Calculated properties

crystal	case	functional	remark	IIR per cell (E ⊥ surface) [km/mol]
otherwise H-passivated Si(001)-(2×1) surface	band of the symmetric C-H stretch of CH3 bonded to Si (one mode per cell) at the reacting site after the step SiH3CH3(g) → SiH3* + CH3* (at the two atoms of one dimer (bare Si and bare Si)), 2.4 nm² per periodic cell	DFT-PBEsol	not checked against measurements; the product may have lower forms	1.1
SiO2(101) (α-cristobalite, 4.9 single silanols/nm²)	band of the Si-O stretch of OH bonded to Si (mixed with the motion of the slab's own bonds; 4 modes per cell) at the reacting site after the step B-O-H* + HfCl4 → B-O-HfCl3* + HCl (earlier: BCl3 binds at O-H and loses Cl as HCl, then H2O replaces the grafted group's Cl with OH, releasing HCl (twice)), 1.6 nm² per periodic cell	DFT-PBEsol	not checked against measurements; the product may have lower forms	100